Simulation summary

Q: What does DFT-PBEsol give for InGa2AlSb4 [Aem2]?
A: The onset of the high-absorption region (α ≥ 10/μm) is 1.370 eV, the optical reflectance for 589 nm light is 45.43 %, the refractive index at 589 nm is 4.210, the imaginary part of the refractive index at 589 nm is 1.928, the refractive index at 193 nm is 0.714 and the imaginary part of the refractive index at 193 nm is 2.105.

Q: What does MVS give for SrHOF [P63mc] (+4.5% [1-100]/[11-20] shear strain) (remark: doubtful)?
A: The harmonic mean of the directional hole effective masses is 7.547 m_0.